Calculated properties

Experiment gives TiO2 (rutile, P42/mnm) a mean surface energy of 2.2 J/m² (anhydrous surface).
Q: What does rSCAN give for the (100) facet of rutile titanium dioxide (d_slab = 11.5 Å) (remark: doubtful: it includes the strain energy of another functional's geometry)?
A: The surface energy is 0.96 J/m2.

Experimentally, ZnO (P63mc) has an electron affinity of 4.4 eV (approximate value).
Q: What does HSE06@PBE give for the (001) facet of B1 zinc oxide (d_slab = 12.8 Å)?
A: The electron affinity is 3.99 eV.

Q: What does DFT-PBEsol give for the point defect Va_O^{0} (next to 2 Cr and 1 Mn) in MnCrO4 (Cmmm) (24-atom simulation cell)?
A: The mean outward shift of the defect site's first shell of neighbours is 0.116 Å and the largest shift of a host atom is 0.181 Å.

Task: estimate the r2SCAN+rVV10 result for the point defect As_S (site 5 of 5) in Sn3S5Se (P3m1) (1 in every 20 substituted).
Answer: calculated widest gap near the Fermi level 0.680 eV and calculated gap between filled and empty levels 0.000 eV

Q: What does PET-OMat-S (machine-learned potential) give for HgCdCs2Br6 (Fm-3m)?
A: The highest zone-centre vibration of the computed cell is 156.5 cm⁻¹.

Q: What does PBE+D3(BJ) give for tantalum disulfide (R-3m)?
A: The density of states within about 0.2 eV of the Fermi level is 0.476 states/eV per atom.

When bulk PbS (Fm-3m) is measured, the band gap is 0.41 eV (bulk).
Q: What does HSEsol give for the (001) facet of B1 lead sulfide (d_slab = 11.8 Å)?
A: The calculated band gap is 1.70 eV.

Q: What does DFT-PBE give for the (001) facet of Al4Ni (I4/m) (d_slab = 7.7 Å) (remark: doubtful)?
A: The density of states within about 0.2 eV of the Fermi level is 0.281 states/eV per atom.

Task: estimate the HSE03 result for the (11-20) facet of ordered PbS0.5Se0.5 (R-3m) (d_slab = 4.3 Å).
Answer: ionization potential 5.21 eV

Q: What does PBE+D3(BJ) give for the (110) surface of tetragonal SiS2 (I-42d) (13.3 Å film)?
A: The electron affinity is 4.31 eV.

Task: estimate the SevenNet-l3i5 (machine-learned potential) result for Ni2GaBi (Pmc21) (remark: without LO-TO splitting).
Answer: highest zone-center phonon 256 cm-1

Task: estimate the DFT (LDA) result for Ir2YSi2 (I4/mmm).
Answer: formation energy -1.14 eV/atom

Q: What does PBE+D3(BJ) give for Ge substituting for Sn (next to 3 S and 3 Se) in Sn2S3Se (P3m1) (1 in 8)?
A: The lattice constant a is 3.681 Å, the lattice constant c is 11.70 Å, the mean distance from the doped site to its 6 nearest neighbours is 2.531 Å and the change in volume per atom is -1.679 %.

Q: What does DFT-r2SCAN give for the (100) surface of Ca3Au (Pnma) (7.8 Å film) (remark: doubtful: it includes the strain energy of another functional's geometry)?
A: The surface energy is 0.57 J/m2.

Task: estimate the DFT-PBE result for the (100) facet of ordered Mg0.5Zn0.5O (Pmn2_1) (d_slab = 9.9 Å).
Answer: mean distance to the nearest neighbour 1.947 Å, distance between the film's outermost nuclei 8.287 Å and shortest distance between two atoms 1.888 Å

Task: estimate the MACE-MPA-0 (machine-learned potential) result for the (001) surface of SrRuO3 (Pnma) (11.1 Å film).
Answer: surface energy 1.14 J/m2

Task: estimate the DFT-r2SCAN result for AlFe2V (Fm-3m).
Answer: density of states within about 0.4 eV of the Fermi level 0.108 states/eV per atom

Task: estimate the DFT-PBEsol result for the (110) facet of Hg2Mg (I4/mmm) (d_slab = 10.8 Å).
Answer: surface energy 0.39 J/m2

Q: What does DFT-PBEsol give for the (010) facet of ordered RuP0.5As0.5 (Pmn2_1) (d_slab = 5.6 Å)?
A: The mean distance to the nearest neighbour is 2.371 Å, the distance between the film's outermost nuclei is 4.999 Å and the shortest distance between two atoms is 2.307 Å.

Q: What does PBE+D3(BJ) give for TaTe2 (P63/mmc)?
A: The formation energy is -0.32 eV/atom.

Q: What does DFT-r2SCAN give for the (010) facet of Al4TaTi (Amm2) (d_slab = 3.9 Å)?
A: The work function is 4.18 eV.

Q: What does HSE03 give for the point defect Va_O^{0} (site 4 of 4) in monoclinic lanthanum tantalate (P2_1/c) (24-atom simulation cell)?
A: The calculated widest gap near the Fermi level is 3.494 eV and the calculated gap between filled and empty levels is 1.115 eV.

Task: estimate the DFT-r2SCAN result for the (110) facet of NiRu (P4/mmm) (d_slab = 5.4 Å).
Answer: surface energy 2.80 J/m2

Task: estimate the WC result for the (100) facet of WNb (Cmmm) (d_slab = 9.6 Å).
Answer: surface energy 3.78 J/m2